Simulation summary

Calculations on monoclinic Ba5As2O2 (C2/m) with r²SCAN+rVV10 yield a net magnetic moment of 0.00 μB/atom.
Calculations on a (11-1) slab of monoclinic Li2TlBr5 (Cm) with r²SCAN+rVV10 yield a surface energy of 0.10 J/m2.